Formula & Space group & System & Theory & V/N [Å³ per atom] \\
\hline
ScInSi2O7 & No. 5 & +2% (010) biaxial strain & SevenNet-l3i5 (machine-learned potential) & 12 \\